Computed values

We ran EAM (force field) on PtNi₄ [#71] and found that its G_Hill is 71.15 GPa, its Hill Young's modulus EH is 190.2 GPa, its polycrystalline Poisson's ratio ν (Hill average) is 0.337, its isotropic aggregate VP is 4.802 km s⁻¹, its polycrystalline shear wave velocity is 2.382 km s⁻¹ and its Debye temperature from elastic constants is 353.8 K.
When BaAs [P63/mmc] is calculated with MACE-MPA-0 (machine-learned potential), the G_Hill is 20.98 GPa, the Hill Young's modulus EH is 53.79 GPa, the C11 is 67.95 GPa, the C12 is 36.65 GPa, the C13 is 18.61 GPa and the C33 is 86.42 GPa.
We ran PET-MAD-S 1.6+D3(BJ) (machine-learned potential) on CsMg₂Cd₂As₃ [#99] and found that its G_Hill is 20.88 GPa, its Hill Young's modulus EH is 51.29 GPa, its total-energy difference E − E_P4̄m2 is 13.22 meV atom⁻¹, its polycrystalline Poisson's ratio ν (Hill average) is 0.228, its isotropic aggregate VP is 3.477 km s⁻¹ and its polycrystalline shear wave velocity is 2.063 km s⁻¹.
When Ir₃CuAl₄ [#139] (I4/mmm order with 50% unlike pairs) is calculated with SevenNet-0 (machine-learned potential), the G_Hill is 23.34 GPa, the Hill Young's modulus EH is 67.20 GPa, the frequency of the highest optical mode at Γ in the computed cell is 368.1 1/cm, the ΔE vs. P4/mmm order is -3.763 meV atom⁻¹, the polycrystalline Poisson's ratio ν (Hill average) is 0.440 and the isotropic aggregate VP is 4.380 km s⁻¹.
When AuCu₃Sn₄ [#164] is calculated with PET-MAD-S 1.6 (machine-learned potential), the G_Hill is 28.59 GPa, the Hill Young's modulus EH is 76.96 GPa, the C11 is 112.8 GPa, the C12 is 77.17 GPa, the C13 is 53.99 GPa and the C33 is 155.6 GPa.
We ran MACE-MPA-0 (machine-learned potential) on Ti₄GaC₂S [#187] and found that its G_Hill is 110.2 GPa, its Hill Young's modulus EH is 268.4 GPa, its C11 is 309.8 GPa, its C12 is 85.88 GPa, its C13 is 89.47 GPa and its C33 is 278.7 GPa.
We ran MACE-MPA-0 (machine-learned potential) on In₂BAl₂P₅ [#119] and found that its G_Hill is 32.83 GPa, its Hill Young's modulus EH is 87.19 GPa, its C11 is 138.1 GPa, its C12 is 35.35 GPa, its C13 is 73.74 GPa and its C33 is 122.2 GPa.
We ran EAM (force field) on Fe₄CuPd₂Ni [#123] and found that its G_Hill is 43.89 GPa, its Hill Young's modulus EH is 119.4 GPa, its C11 is 224.3 GPa, its C12 is 70.56 GPa, its C13 is 129.7 GPa and its C33 is 173.4 GPa.
We ran MACE-MPA-0 (machine-learned potential) on barium metatantalate (BaTa₂O₆) [#12] and found that its G_Hill is 43.86 GPa, its Hill Young's modulus EH is 112.5 GPa, its polycrystalline Poisson's ratio ν (Hill average) is 0.282, its isotropic aggregate VP is 4.612 km s⁻¹, its polycrystalline shear wave velocity is 2.539 km s⁻¹ and its Debye temperature from elastic constants is 333.4 K.
When Li₄IrO₄ [#87] is calculated with r2SCAN meta-GGA (remark: not the ground state), the G_Hill is 27.85 GPa, the Hill Young's modulus EH is 73.26 GPa, the C11 is 83.42 GPa, the C12 is 43.79 GPa, the C13 is 64.02 GPa and the C33 is 108.0 GPa.
When FeIr9Cu2 [P4/mmm] is calculated with PET-OMat-S (machine-learned potential), the G_Hill is 109.8 GPa, the Hill Young's modulus EH is 290.5 GPa, the C11 is 375.7 GPa, the C12 is 212.8 GPa, the C13 is 223.3 GPa and the C33 is 385.8 GPa.
We ran SevenNet-0+D3(BJ) (machine-learned potential) on Sr₃Sc₄O₉ [#146] and found that its G_Hill is 60.61 GPa, its Hill Young's modulus EH is 157.6 GPa, its C11 is 230.9 GPa, its C12 is 101.8 GPa, its C13 is 67.42 GPa and its C33 is 249.4 GPa.
When NbCoAl [#189] is calculated with SevenNet-l3i5 (machine-learned potential) (remark: doubtful: it relaxed to a cell whose proportions differ from the given one's by over 8%), the G_Hill is 32.79 GPa, the Hill Young's modulus EH is 93.05 GPa, the C11 is 246.8 GPa, the C12 is 170.7 GPa, the C13 is 186.1 GPa and the C33 is 185.5 GPa.
We ran DFT (PBEsol) on ordered Sn₀.₅Ge₀.₅ [#4] and found that its G_Hill is 28.18 GPa, its Hill Young's modulus EH is 70.50 GPa, its polycrystalline Poisson's ratio ν (Hill average) is 0.251, its empirical Vickers hardness estimate is 4.256 GPa, its isotropic aggregate VP is 3.648 km s⁻¹ and its polycrystalline shear wave velocity is 2.104 km s⁻¹.
When FeGa [#221] is calculated with SevenNet-0 (machine-learned potential), the G_Hill is 37.96 GPa, the Hill Young's modulus EH is 102.4 GPa, the frequency of the highest optical mode at Γ in the computed cell is 218.1 1/cm and the polycrystalline Poisson's ratio ν (Hill average) is 0.349.
We ran DFT (PBEsol) on KTaO₂ [#194] and found that its G_Hill is 102.5 GPa, its Hill Young's modulus EH is 253.3 GPa, its C11 is 347.2 GPa, its C12 is 107.6 GPa and its C13 is 60.70 GPa.
We ran PET-MAD-S 1.6 (machine-learned potential) on NaAlSe₂ [#122] and found that its G_Hill is 7.71 GPa, its Hill Young's modulus EH is 21.34 GPa, its C11 is 66.06 GPa, its C12 is 22.67 GPa, its C13 is 26.81 GPa and its C33 is 26.97 GPa.
When A15 Ti₃Ir is calculated with SevenNet-0 (machine-learned potential) (remark: doubtful: the cell is unstable against strain in DFT), the G_Hill is 30.56 GPa, the Hill Young's modulus EH is 86.64 GPa, the C11 is 216.8 GPa, the C12 is 154.5 GPa, the C44 is 30.19 GPa and the polycrystalline Poisson's ratio ν (Hill average) is 0.418.
We ran SevenNet-0 (machine-learned potential) on BaV₃O₈ [#12] and found that its G_Hill is 23.66 GPa, its Hill Young's modulus EH is 60.03 GPa, its polycrystalline Poisson's ratio ν (Hill average) is 0.268, its isotropic aggregate VP is 4.535 km s⁻¹, its polycrystalline shear wave velocity is 2.551 km s⁻¹ and its Debye temperature from elastic constants is 336.0 K.
We ran PET-OMat-S (machine-learned potential) on Zr4CuNi [I422] and found that its G_Hill is 16.58 GPa, its Hill Young's modulus EH is 47.44 GPa, its C11 is 149.8 GPa, its C12 is 110.7 GPa, its C13 is 91.08 GPa and its C33 is 144.3 GPa.
When magnesium telluride (MgTe) [#166] is calculated with PET-OMAD-S+D3(BJ) (machine-learned potential), the G_Hill is 12.09 GPa, the Hill Young's modulus EH is 31.66 GPa, the C11 is 59.14 GPa, the C12 is 33.95 GPa, the C13 is 9.94 GPa and the C33 is 38.44 GPa.
When RaAg₂SiS₄ [#23] is calculated with PET-MAD-S 1.6 (machine-learned potential) (remark: doubtful: it relaxed to a cell whose proportions differ from the given one's by over 8%), the G_Hill is 13.76 GPa, the Hill Young's modulus EH is 37.73 GPa, the polycrystalline Poisson's ratio ν (Hill average) is 0.371, the isotropic aggregate VP is 3.619 km s⁻¹, the polycrystalline shear wave velocity is 1.639 km s⁻¹ and the Debye temperature from elastic constants is 190.1 K.
When LuTlSe₂ [#166] is calculated with DFT (PBEsol), the G_Hill is 27.67 GPa, the Hill Young's modulus EH is 69.33 GPa, the C11 is 82.61 GPa, the C12 is 22.65 GPa and the C13 is 31.66 GPa.
When NiAgAs [F-43m] is calculated with PET-OMat-S (machine-learned potential), the G_Hill is 7.77 GPa, the Hill Young's modulus EH is 22.74 GPa, the C11 is 133.6 GPa, the C12 is 93.68 GPa, the C44 is 3.62 GPa and the polycrystalline Poisson's ratio ν (Hill average) is 0.465.
We ran PET-OMat-S (machine-learned potential) on Cu₂InBi₂ [#11] and found that its G_Hill is 11.14 GPa, its Hill Young's modulus EH is 31.27 GPa, its polycrystalline Poisson's ratio ν (Hill average) is 0.404, its isotropic aggregate VP is 2.720 km s⁻¹, its polycrystalline shear wave velocity is 1.091 km s⁻¹ and its Debye temperature from elastic constants is 128.6 K.
We ran PET-OMat-S (machine-learned potential) on ScTaZr₆ [#187] and found that its G_Hill is 32.61 GPa, its Hill Young's modulus EH is 87.62 GPa, its C11 is 134.8 GPa, its C12 is 71.55 GPa, its C13 is 65.07 GPa and its C33 is 169.4 GPa.
We ran SevenNet-0 (machine-learned potential) on Co₂PtNiN [#123] (at 10 GPa) and found that its G_Hill is 88.48 GPa, its Hill Young's modulus EH is 240.3 GPa, its C11 is 473.2 GPa, its C12 is 235.5 GPa, its C13 is 189.0 GPa and its C33 is 385.4 GPa.
We ran DFT (PBEsol) on ordered CdS₀.₅Se₀.₂₅Te₀.₂₅ [#156] and found that its G_Hill is 14.45 GPa, its Hill Young's modulus EH is 39.68 GPa, its C11 is 71.99 GPa, its C12 is 44.25 GPa, its C13 is 38.29 GPa and its C33 is 83.38 GPa.
When Au₇Al₃ [#12] is calculated with PET-MAD-S 1.6 (machine-learned potential), the G_Hill is 21.90 GPa, the Hill Young's modulus EH is 61.21 GPa, the polycrystalline Poisson's ratio ν (Hill average) is 0.398, the isotropic aggregate VP is 3.035 km s⁻¹, the polycrystalline shear wave velocity is 1.251 km s⁻¹ and the Debye temperature from elastic constants is 162.9 K.
We ran DFT (PBEsol) on cadmium dolomite (Mg₀.₅Cd₀.₅CO₃) and found that its G_Hill is 49.50 GPa, its Hill Young's modulus EH is 129.1 GPa, its C11 is 225.6 GPa, its C12 is 88.89 GPa and its C13 is 71.79 GPa.
We ran PET-OMat-S (machine-learned potential) on Fe₄ZnGaN₂ [#187] (remark: doubtful: it relaxed to a cell whose proportions differ from the given one's by over 8%) and found that its G_Hill is 59.42 GPa, its Hill Young's modulus EH is 153.8 GPa, its C11 is 188.7 GPa, its C12 is 94.03 GPa, its C13 is 83.07 GPa and its C33 is 223.6 GPa.
We ran SevenNet-0 (machine-learned potential) on Ti₄FeCu₃ [#123] (remark: doubtful: it relaxed to a cell whose proportions differ from the given one's by over 8%) and found that its G_Hill is 22.07 GPa, its Hill Young's modulus EH is 62.18 GPa, its C11 is 145.2 GPa, its C12 is 116.1 GPa, its C13 is 104.3 GPa and its C33 is 111.3 GPa.